Computed values

Compound	Case	Method	Remark	Result
Si(111), with one F on each top Si atom	etch step ClF3(g) → ClF (near the surface, with no covalent bond to it) + 2 F (together on the site's own Si), with the surface's Si-Si (the named bond) parted (the first reaction of ClF3 near the Si-Si back bond of (*Si)3SiF), 1.15 nm² cell	r2SCAN+rVV10	not checked against measurements	adsorption energy before reaction (negative if bound) -0.31 eV; energy change from the separated reactants to the product -4.15 eV
α-cristobalite SiO2(101) with 4.9 single silanols per nm²	etch step (*O)3Si(NH2) + HF(g) → (*O)2SiF(NH2) + *OH (HF breaking the Si-O back bond), 1.63 nm² cell	HSE06-D3(BJ)//r2SCAN+rVV10 with a CCSD(T) cluster correction	not checked against measurements	reactant adsorption energy (negative if bound) -0.68 eV; E_rxn (product minus isolated reactants) 0.33 eV